Calculated properties

According to HSE06, a (101) slab of Y2Ti2O5S2 (space group I4/mmm, tetragonal) (slab thickness = 3.7 Å) has a surface energy of 0.70 J/m². At the HSE06 level, a (100) slab of HfSbTe (space group Immm, orthorhombic) (slab thickness = 3.8 Å) (remark: doubtful: it includes the strain energy of another functional's geometry) shows a surface energy of 0.84 J/m². At the PBEsol level, a (11-20) slab of Pd4Cu3Al2 (space group P-3m1, trigonal) (slab thickness = 8.4 Å) shows a surface energy of 1.73 J/m². At the r2SCAN level, a (001) slab of Hf2Pt3 (space group I4/mmm, tetragonal) (slab thickness = 21.8 Å) shows a surface energy of 2.18 J/m². According to HISS, a (10-10) slab of HfN (space group P63/mmc, hexagonal) (slab thickness = 8.1 Å) (remark: doubtful: it includes the strain energy of another functional's geometry) has a surface energy of 2.21 J/m². At the HSE06 level, the (110) surface of GaGe2Bi (space group I-42d) (6.4 Å film) (remark: doubtful: it includes the strain energy of another functional's geometry) shows a surface energy of 0.60 J/m². At the HSE06 level, a (010) slab of HgZn3Te4 (space group Cm, monoclinic) (slab thickness = 10.9 Å) shows a surface energy of 0.22 J/m². At the r2SCAN level, the (110) surface of La5Se4S (space group I4/mmm) (12.0 Å film) shows a surface energy of 0.58 J/m². At the PBEsol level, a (110) slab of CuZnBi (space group F-43m, cubic) (slab thickness = 4.4 Å) shows a surface energy of 0.41 J/m². According to HSE06, a (110) slab of Sc2VC2 (space group C2/c, monoclinic) (slab thickness = 9.1 Å) (remark: doubtful: it includes the strain energy of another functional's geometry) has a surface energy of 2.36 J/m². At the r2SCAN level, the (11-20) surface of CsInBiH (space group P3m1) (4.8 Å film) shows a surface energy of 0.30 J/m². At the MACE-MPA-0 (machine-learned potential) level, a (0001) slab of hexagonal Ni3In (slab thickness = 4.2 Å) shows a surface energy of 1.31 J/m². According to PBEsol, a (010) slab of Pb4SnSe4Te (space group Cm, monoclinic) (slab thickness = 4.3 Å) has a surface energy of 0.27 J/m². At the HSE06 level, a (10-11) slab of AlB2-type MgB2 (slab thickness = 12.7 Å) (remark: doubtful: it includes the strain energy of another functional's geometry) shows a surface energy of 1.88 J/m². At the r2SCAN+D3(BJ)-ATM level, a (010) slab of Sc3P2 (space group Pnma, orthorhombic) (slab thickness = 5.6 Å) shows a surface energy of 1.92 J/m². According to r2SCAN, the (110) surface of ScZr4N5 (space group I4/m) (5.1 Å film) has a surface energy of 2.31 J/m².